formula & system & functional & CBM depth below vacuum [eV] \\
\hline
PtPdS4 & sheet, -1.5% biaxial strain in its plane & GGA-PBEsol & 5.1 \\